Q: What does MACE-MPA-0 (machine-learned potential) give for VRu2 [Immm] (biaxial ε_∥ = +1.6%, (100) plane) (remark: without LO-TO splitting)?
A: The highest zone-center phonon is 163 cm⁻¹.

Task: estimate the DFT-PBEsol result for CdBe3Te4 [Pmm2] (remark: without LO-TO splitting).
Answer: highest zone-center phonon 505 cm⁻¹

Task: estimate the PET-MAD-S 1.6+D3(BJ) (machine-learned potential) result for BaCaBeSb2 [Cmc2_1] (P = 0.5 GPa) (remark: without LO-TO splitting).
Answer: highest zone-center phonon 383 cm⁻¹

Task: estimate the PET-OMat-S (machine-learned potential) result for PdCu2Al [F-43m] (remark: without LO-TO splitting).
Answer: highest zone-center phonon 270 cm⁻¹

Task: estimate the DFT-PBEsol result for CoCrN2 [P6_3mc] (remark: without LO-TO splitting).
Answer: highest zone-center phonon 852 cm⁻¹

Q: What does DFT (LDA) give for ScHgZnAl [F-43m] (remark: without LO-TO splitting)?
A: The highest zone-center phonon is 203 cm⁻¹.

Q: What does MACE-MPA-0 (machine-learned potential) give for DyAu3Ga2 [P6/mmm] (remark: without LO-TO splitting)?
A: The highest zone-center phonon is 212 cm⁻¹.

Task: estimate the DFT-PBEsol result for Sc2SnSe4 [Fd-3m] (remark: without LO-TO splitting).
Answer: highest zone-center phonon 267 cm⁻¹

Task: estimate the DFT-HSE06 result for MgPt2In [Pmm2] (remark: without LO-TO splitting).
Answer: highest zone-center phonon 244 cm⁻¹

Q: What does DFT-r2SCAN give for RbCl2F [P4/mmm] (+0.5% uniaxial strain along [100]) (remark: without LO-TO splitting)?
A: The highest zone-center phonon is 446 cm⁻¹.

Task: estimate the DFT-PBEsol result for Zn2SnGeSb4 [I-4] (remark: without LO-TO splitting).
Answer: highest zone-center phonon 213 cm⁻¹

Q: What does DFT-r2SCAN give for VRh4 [I4/m] (remark: without LO-TO splitting)?
A: The highest zone-center phonon is 232 cm⁻¹.